Calculated properties

crystal	case	functional	mean Bader net atomic charge on calcium [e]	mean Bader net atomic charge on hafnium [e]	mean Bader net atomic charge on tungsten [e]	mean Bader net atomic charge on oxygen [e]
calcium- and tungsten-codoped HfO2, space group Pbcn (No. 60), cation-site fractions 3.12% Ca and 3.12% W	zero pressure, one Hf30CaWO64 SQS	r²SCAN+rVV10	1.59	2.74	3.17	-1.36